Calculated properties

Formula & Symmetry & Case & Theory & Remark & Result \\
\hline
Si(100)-(2×1):Cl with Cl–Si–Si–Cl dimers & - & Br atom (in Br3Hf; bonded to Hf; one of 3 alike) of reacted HfBr4 (split into Br3ClHf (with Cl from the slab, with no bond to the surface) and Br (on Si)), surface concentration Γ = 0.85 nm⁻² & PBEsol ΔSCF on r2SCAN+rVV10 geometries & not checked against measurements; other products may be lower & Br 3d5/2 core-level shift with respect to Hf-bound Br in gaseous HfBr$_{4}$ -0.91 eV \\
In$_{2}$O$_{3}$ (amorphous) & - & In atom (bonded to 6 O; 3.65 Å from the defect) at an O vacancy holding two H (charge 0; as two H on metals; the missing O was bonded to 4 In; nearest metals In at 1.8 Å, In at 2.4 Å, In at 2.5 Å, In at 3.1 Å and In at 3.7 Å) & HSE06 on r2SCAN geometries & such values missed their lab check, which had only other elements; a learned potential made the glass & ¹¹⁵In quadrupole coupling C_Q (eQV_zz/h) 283 MHz \\
aluminum nitride (AlN) & - & As replacing Al (As$_{Al}$), charge +1, spin 1/2, about Cs symmetry, nucleus: Al with 4 N at 1.88 to 1.90 Å, 4.68 Å from the atom with the most spin, mean of 2 alike & DD-PBE0 on HSE06 geometries & this charge is never the stable one & ²⁷Al C$_{Q}$ 1.94 MHz; Voronoi spin population of the atom 0.002 electrons \\
one Na atom on a free-standing 1H-NbS$_{2}$ monolayer with a top-bottom S vacancy pair at the closest possible separation & - & - & rev-vdW-DF2 & the same calculation in r2SCAN+rVV10 missed its lab check; a lower state that displaces an atom of the sheet isn't counted & E$_{ads}$ at the most favorable site, referenced to the isolated atom, positive for binding 2.75 eV; adsorption energy at the most stable site relative to bulk Na, negative if more stable than the bulk -1.73 eV; lowest-energy-site energy with respect to an adatom on the pristine monolayer 0.44 eV \\
aqueous oxidation of the Si-Si bond of Si(OH)-Si across the dimer of a nine-atom cage cut from Si(100) and capped with H (a cluster model of silicon) by HO2⁻ & - & 3 extra explicit H2O, [etchant] = 1 M, multistep oxidation pathway & LC-ωPBE-D3(BJ)/SMD//B3LYP-D4 & this method missed its lab check & reactant-complex free energy at 25 °C, referenced to the free reactants -19.6 kJ mol⁻¹; activation free energy from the separated reactants to the first transition state (Si–O bond formation) at 25 °C 22.8 kJ mol⁻¹; ΔG of the adduct intermediate with respect to the separate reactants at 25 °C 7.3 kJ mol⁻¹; Gibbs free energy of TS2 (Si–O formation, Si–Si and O–O cleavage, H transfer) relative to the separated reactants at 25 °C 35.5 kJ mol⁻¹; ΔG$_{PC}$ relative to isolated reactants (T = 25 °C) -503.4 kJ mol⁻¹ \\
transformation of H$_{3}$PO$_{4}$ + Si(OH)$_{3}$(OSiF$_{3}$) into SiF$_{3}$(OP(O)(OH)$_{2}$) + Si(OH)$_{4}$ with H2O as the solvent & - & pure water as a continuum only, non-dissociated solutes at 1 mol/L & ωB97M-V/C-PCM//B3LYP-D4 & checked against only a few measurements & free-energy change ΔG from reactants to products at 25 °C 25.8 kJ mol⁻¹ \\
180° polarization domain wall with (110) as its wall plane in ferroelectric tetragonal PbTiO$_{3}$ & - & biaxially strained by -2% in the plane perpendicular to the polarization & r2SCAN+rVV10 & not checked against measurements & calculated bandgap energy (of a single domain, on the supercell's k-mesh) 2.08 eV; calculated bandgap energy (with the walls, on the supercell's k-mesh) 2.10 eV; valence-band edge shift with respect to the single domain -0.04 eV; conduction band edge relative to a single domain's -0.02 eV \\
gaseous Ru(tBu-dad) & - & name: (1,4-di-tert-butyl-1,4-diazabutadiene)ruthenium & r2SCAN-D4//ωB97X-D3(BJ) & the singlet is spin-contaminated, so the true gap may differ much; a ground state's spin is unsure & S–T gap E$_{singlet}$ − E$_{triplet}$ (without ZPVE) -0.09 eV \\
the reaction Ru(C2H5)Cp(CO)2* → Ru(C2H5)(CO)2* + (Cp)* on Ru(0001) precovered with 7.5 H per nm² & - & 1.59 nm² cell & harmonic transition-state theory on r2SCAN+rVV10//rev-vdW-DF2 & the same calculation in rev-vdW-DF2 missed its lab check on clean surfaces' barriers; DFT didn't follow the whole path; may be too fast, as any rise to the separated fragments isn't counted & log₁₀ of the forward rate constant k$_{f}$ (s⁻¹) at 200 °C 7.3; log₁₀ of the forward rate constant k$_{f}$ (s⁻¹) at 300 °C 8.3; log₁₀ of the forward rate constant k$_{f}$ (s⁻¹) at 400 °C 9.0; log10 of the reactive sticking coefficient at 300 °C, neglecting site blocking by the layer 0.0 \\
magnesium-doped HfO$_{2}$ in the polar Pca2_1 phase, Mg on 6.25% of cation sites with compensating V_O on 3.12% of O sites & - & relaxed lattice parameters and positions (zero stress), one Hf$_{30}$Mg$_{2}$O$_{62}$ SQS, no configurational averaging & DFT (PBEsol) & not checked against measurements & a-axis lattice constant 5.203 angstrom; cell length b 5.023 angstrom; unit-cell dimension along the c axis 5.058 angstrom \\
amorphous SiO$_{2}$ with 4.1 OH/nm² & - & band of the symmetric C-H stretch of CH3 bonded to Si (2 modes per cell) at the reacting site before the step O-H* + O-SiMe2(NMe2)* → (O)2SiMe2* + HNMe2 (earlier: SiMe2(NMe2)2 binds at O-H and loses NMe2 as HNMe2), 1.5 nm² supercell & r2SCAN+rVV10 & one small patch, and a learned potential made the glass & mean length of the bonds involved in the stretch 1.094 angstrom; Cartesian force constant of the bonded pair projected onto the bond axis 30.1 eV/Å² \\
HfSiO4 & I41/amd & interstitial H, charge 0, spin 1/2, about C2 symmetry, nucleus: H with 2 Si at 1.91 Å and 4 O at 1.92 to 2.04 Å, part of the defect and with the most spin & r2SCAN on HSE06 geometries & this charge is never the stable one & isotropic hyperfine constant a of the ¹H nucleus 1247 MHz; T(¹H) (A∥ = A$_{iso}$ + 2T) -6.14 MHz; Voronoi spin population of the atom 0.580 electrons \\